Simulation summary

Y2MgCdPb2 in No. 71
functional: r2SCAN meta-GGA
net spin moment: 0.00 μB/atom

CaHfBi in No. 129
functional: r2SCAN meta-GGA
net spin moment: 0.00 μB/atom